{"compound": "zinc-blende GeC", "space_group": "F-43m", "method": "DFT-r2SCAN", "mass per unit volume [g cm⁻³]": 5.90, "decomposition energy ΔEd (compound minus competing phases) [meV/atom]": 368, "energy of cohesion [eV atom⁻¹]": 5.38}
{"compound": "intermetallic Ti₃Cu", "space_group": "P4/mmm, No. 123", "method": "DFT-r2SCAN", "mass per unit volume [g cm⁻³]": 5.37, "energy of cohesion [eV atom⁻¹]": 4.47, "D(EF) [per eV per atom]": 0.601}
{"compound": "Lu₃Fe₂Si₃ (lutetium iron silicide)", "space_group": "Cmcm, No. 63", "method": "DFT-r2SCAN", "mass per unit volume [g cm⁻³]": 8.59, "decomposition energy ΔEd (compound minus competing phases) [meV/atom]": 7, "energy of cohesion [eV atom⁻¹]": 5.19, "D(EF) [per eV per atom]": 0.33}
{"compound": "calcium monotelluride", "space_group": "P6₃/mmc, No. 194", "method": "DFT-r2SCAN", "mass per unit volume [g cm⁻³]": 3.49, "decomposition energy ΔEd (compound minus competing phases) [meV/atom]": 142, "energy of cohesion [eV atom⁻¹]": 3.96, "measured": "CaTe (B1, Fm-3m): density = 4.33 g/cm³; CaTe (Fm-3m): cohesive energy = 662 kJ/mol (heats of formation)"}
{"compound": "ScVN₂ (scandium vanadium nitride)", "space_group": "P6₃/mmc, No. 194", "method": "DFT-r2SCAN", "mass per unit volume [g cm⁻³]": 5.31, "energy of cohesion [eV atom⁻¹]": 6.27}
{"compound": "HgIn₆Te₄ (mercury indium telluride)", "space_group": "P1̄, No. 2", "method": "r²SCAN+rVV10", "mass per unit volume [g cm⁻³]": 6.95, "decomposition energy ΔEd (compound minus competing phases) [meV/atom]": 98, "energy of cohesion [eV atom⁻¹]": 2.65, "D(EF) [per eV per atom]": 0.31}
{"compound": "Sc₃MoN₄ (scandium molybdenum nitride)", "space_group": "Pm3̄m, No. 221", "method": "DFT-r2SCAN", "mass per unit volume [g cm⁻³]": 5.43, "decomposition energy ΔEd (compound minus competing phases) [meV/atom]": 39, "energy of cohesion [eV atom⁻¹]": 6.35}
{"compound": "ZnMnO3", "space_group": "R-3", "method": "r²SCAN+U", "mass per unit volume [g cm⁻³]": 5.72, "decomposition energy ΔEd (compound minus competing phases) [meV/atom]": 8}
{"compound": "KCuO2", "space_group": "P4/mbm", "method": "r²SCAN+U", "mass per unit volume [g cm⁻³]": 4.01, "decomposition energy ΔEd (compound minus competing phases) [meV/atom]": 59}
{"compound": "Pb3Sn", "space_group": "Pm-3m", "method": "r²SCAN+rVV10", "mass per unit volume [g cm⁻³]": 10.34, "decomposition energy ΔEd (compound minus competing phases) [meV/atom]": 55, "energy of cohesion [eV atom⁻¹]": 3.14, "D(EF) [per eV per atom]": 0.48}
{"compound": "RuBe3", "space_group": "I4mm", "method": "DFT-r2SCAN", "mass per unit volume [g cm⁻³]": 5.70, "energy of cohesion [eV atom⁻¹]": 4.78, "D(EF) [per eV per atom]": 0.049}
{"compound": "alpha-Hg2MoO4", "space_group": "C2/c", "method": "DFT-r2SCAN", "mass per unit volume [g cm⁻³]": 8.10, "decomposition energy ΔEd (compound minus competing phases) [meV/atom]": -27, "energy of cohesion [eV atom⁻¹]": 3.94}
{"compound": "sodium trioxovanadate(V)", "space_group": "Amm2, No. 38", "method": "r²SCAN+U", "mass per unit volume [g cm⁻³]": 3.62, "decomposition energy ΔEd (compound minus competing phases) [meV/atom]": 68, "measured": "NaVO3 (β, metamunirite, Pnma): density = 2.877 g/cm³ (synthetic, specific gravity)"}
{"compound": "Tc₂Os₃C (technetium osmium carbide)", "space_group": "P3̄m1, No. 164", "method": "DFT-r2SCAN", "mass per unit volume [g cm⁻³]": 17.06, "decomposition energy ΔEd (compound minus competing phases) [meV/atom]": 44, "energy of cohesion [eV atom⁻¹]": 7.45, "D(EF) [per eV per atom]": 0.45}
{"compound": "LiTa2AsTe2", "space_group": "P63/mmc", "method": "DFT-r2SCAN", "mass per unit volume [g cm⁻³]": 9.31, "decomposition energy ΔEd (compound minus competing phases) [meV/atom]": 99, "energy of cohesion [eV atom⁻¹]": 4.74, "D(EF) [per eV per atom]": 0.12}
{"compound": "Li₂NbN₂ (lithium niobium nitride)", "space_group": "P3̄m1, No. 164", "method": "r²SCAN+D4", "mass per unit volume [g cm⁻³]": 4.87, "decomposition energy ΔEd (compound minus competing phases) [meV/atom]": 104, "D(EF) [per eV per atom]": 0.30}